| Crystal | Space group | Case | Functional | Remark | Result |
|---|---|---|---|---|---|
| GeTiO4 | Cmmm, #65 | - | PBE | - | hole effective mass (harmonic mean over directions) 1.805 m_e |
| Pb2SnI6 | P3m1 | +1.5% biaxial strain in the (0001) plane | LDA | doubtful | hole effective mass (harmonic mean over directions) 1.039 m_e |
| Hf3N2O3 | Cmcm, #63 | -0.75% uniaxial strain parallel to [100] | r²SCAN | - | hole effective mass (harmonic mean over directions) 0.920 m_e; strain energy E_s 0.590 meV atom⁻¹; σ (uniaxial, tension positive) -1.813 GPa |
| Ga2AlBN4 | Cm | at 1.5 GPa | vdW-DF-cx | doubtful | hole effective mass (harmonic mean over directions) 0.707 m_e |
| Sn4Ge2SeTe5 | P3m1, #156 | +3% (0001) biaxial strain, out-of-plane dimension fixed | PBE | - | hole effective mass (harmonic mean over directions) 0.172 m_e; strain energy E_s 13.99 meV atom⁻¹; average in-plane stress (σ_xx + σ_yy)/2 (tensile > 0) 2.406 GPa |
| GeSiO4 | P-3m1, #164 | - | PBE | - | hole effective mass (harmonic mean over directions) 1.957 m_e |
| PbAl2ZrO6 | R32, #155 | - | PBE | - | hole effective mass (harmonic mean over directions) 1.363 m_e |
| SrCaSn2O6 | Fm-3m | at 7.5 GPa | revTPSS | - | hole effective mass (harmonic mean over directions) 0.955 m_e |
| TiSiO4 | F-43m | - | PBE | doubtful | hole effective mass (harmonic mean over directions) 1.660 m_e |
| LuScTa2Se8 | Cm, #8 | +3% (010) biaxial strain, out-of-plane dimension fixed | PBE | - | hole effective mass (harmonic mean over directions) 1.308 m_e; strain energy E_s 12.44 meV atom⁻¹; average in-plane stress (σ_xx + σ_yy)/2 (tensile > 0) 2.212 GPa |
| Sn2GeSi7 | Cm, #8 | (010) in-plane biaxial strain of +2% | GLLB-SC | - | hole effective mass (harmonic mean over directions) 0.168 m_e |
| WMoSSe3 | P3m1 | - | GFN1-xTB (tight binding) | - | hole effective mass (harmonic mean over directions) 0.704 m_e |
| SnSi2O6 | C2, #5 | pressure: 6 GPa | WC | doubtful | hole effective mass (harmonic mean over directions) 2.748 m_e |
| Li2NbBiO6 | R3, #146 | (0001) in-plane biaxial strain of -1% | PBEsol | - | hole effective mass (harmonic mean over directions) 2.094 m_e; strain energy E_s 2.089 meV atom⁻¹; average in-plane stress (σ_xx + σ_yy)/2 (tensile > 0) -2.450 GPa |
| GeSi2N4 | Cc, #9 | (001) in-plane biaxial strain of -2.25% | GLLB-SC | doubtful | hole effective mass (harmonic mean over directions) 1.437 m_e |
| TlO4Cl | F-43m, #216 | (001) in-plane biaxial strain of +3% | PBE | doubtful | hole effective mass (harmonic mean over directions) 3.541 m_e |
| In2PI | R3m, #160 | pressure: 0.5 GPa | PBE+D3 | - | hole effective mass (harmonic mean over directions) 0.424 m_e |
| Ge2Sc2Se5 | P-3m1, #164 | - | LDA | - | hole effective mass (harmonic mean over directions) 0.766 m_e |
| W2Mo2Te5SSe2 | Cm, #8 | (100) in-plane biaxial strain of -2.4% | r2SCAN+rVV10 | doubtful | hole effective mass (harmonic mean over directions) 0.758 m_e; strain energy E_s 16.30 meV atom⁻¹ |
| WMo3S4Se4 | Cm, #8 | +3% uniaxial strain parallel to [001] | PBE+D3(BJ) | - | hole effective mass (harmonic mean over directions) 0.748 m_e; strain energy E_s 9.560 meV atom⁻¹; σ (uniaxial, tension positive) 5.372 GPa |
| Ca2AsCl | P3m1, #156 | - | r²SCAN | doubtful | hole effective mass (harmonic mean over directions) 1.041 m_e |
| Zn2SnGeO6 | R3 | +2.25% biaxial strain in the (0001) plane | PBEsol | doubtful | hole effective mass (harmonic mean over directions) 2.646 m_e |
| Al12P6As3BiSb2 | P1, #1 | - | PBE | - | hole effective mass (harmonic mean over directions) 0.243 m_e |
| Na4TeO5 | P-1, #2 | (100) in-plane biaxial strain of -1.2% | PBE | doubtful | hole effective mass (harmonic mean over directions) 7.369 m_e |